Computed values

Q: What does SevenNet-0 (machine-learned potential) give for Ag$_{2}$CuAl$_{4}$ in Cm, No. 8?
A: The average volume per atom is 16.0 Å³/atom.

Q: What does r2SCAN+D3(BJ) give for Fr$_{3}$IrF$_{6}$(1 1 0) in Fm-3m, No. 225 (13.6 Å thin film) (remark: doubtful: the cells may differ in a second way, such as a distortion that only some of them made, so their differences needn't come from the stated change)?
A: The surface energy is 0.28 J/m².

Task: estimate the DFT-r2SCAN result for a Ti atom occupying an Al lattice site in PdAl$_{2}$ in Fm-3m, No. 225 (on 1 of 32 sublattice sites) (remark: doubtful).
Answer: substitution energy 0.80 eV

Q: What does DFT-HSE06 give for Rh substituting for Mg in zinc-blende MgSe in F-43m (1 in 27)?
A: The calculated energy gap between occupied and unoccupied states is 2.133 eV, the net spin magnetic moment per cell is 3 μB and the maximum local spin moment is 1.875 μB.

Q: What does PET-OMat-S (machine-learned potential) give for Mn$_{3}$Fe$_{2}$Co$_{6}$Ge in Imm2, No. 44?
A: The v$_{t}$ (polycrystal) is 3.293 km s⁻¹ and the Debye characteristic temperature from elastic data is 480.4 K.

Task: estimate the DFT-HSE06 result for Ti substituting for Sc (site 2 of 2) in Ba3Sc4O9 in R-3m (1 in 12).
Answer: calculated largest energy gap near the Fermi level 2.921 eV, calculated energy gap between occupied and unoccupied states 1.980 eV, net spin magnetic moment per cell 1 μB and maximum local spin moment 0.707 μB

Task: estimate the DFT-HSE06 result for InAl$_{2}$AsSb$_{2}$(0 1 0) in Imm2, No. 44 (6.5 Å thin film).
Answer: ionization energy 5.48 eV

Task: estimate the SevenNet-l3i5 (machine-learned potential) result for MnV$_{3}$Cr$_{3}$Ru in Pmmm, No. 47 (remark: doubtful: the cell and its end members may not have kept one structure).
Answer: ΔH$_{mix}$ relative to V$_{4}$Cr$_{3}$Ru (Pmmm) and Mn$_{4}$Cr$_{3}$Ru (Pmmm) 9.230 meV atom⁻¹

Task: estimate the PET-OMAD-S+D3(BJ) (machine-learned potential) result for BiSbSeTe$_{2}$ in P2/m, No. 10.
Answer: Voigt–Reuss–Hill shear modulus 20.94 GPa, Young's modulus (Voigt–Reuss–Hill average) 54.48 GPa, highest zone-center phonon frequency of the computed cell 164.4 1/cm, ΔH$_{mix}$ relative to Sb$_{2}$SeTe$_{2}$ (R-3m) and Bi$_{2}$SeTe$_{2}$ (R-3m) -0.258 meV atom⁻¹ and ν$_{VRH}$ 0.301

Q: What does rev-vdW-DF2 give for MgCuP(11-20) in P6$_{3}$mc, No. 186 (11.8 Å thin film)?
A: The electron affinity χ is 3.33 eV.

Q: What does HISS give for a 2D sheet of CuC$_{3}$NH$_{4}$I in P-1, No. 2 (layer count 2)?
A: The ionization energy is 5.49 eV.

Task: estimate the DFT-r2SCAN result for an Ag atom occupying a Ni lattice site (next to 9 Ni and 3 Pd) in PdNi$_{5}$ in P-62m, No. 189 (on 1 of 30 sublattice sites).
Answer: N(E) within ~0.4 eV of E$_{F}$ 1.297 states/eV per atom, spin polarization near the Fermi level -78.26 %, net spin magnetic moment per cell 22.76 μB and maximum local spin moment 0.827 μB